HSE06 (partly with r2SCAN force constants) + T-matrix and Boltzmann transport gives the Ta_C defect in 4H-carborundum (4H structure, Ta displaced from the quasi-cubic C site on relaxation, defect charge +2, 1 unpaired spin, no electron-phonon scattering, defect density 1e20 cm^-3, orientationally averaged) (remark: the same calculation in r2SCAN missed its lab check on dopants that give free carriers; the defect's scattering is probably a little low; leaves out scattering by the defect's spin or reorientation; from a small supercell, whose images affect the defect strongly) a κ_L (300 K, defect IFC perturbation only) of 195 W m⁻¹ K⁻¹.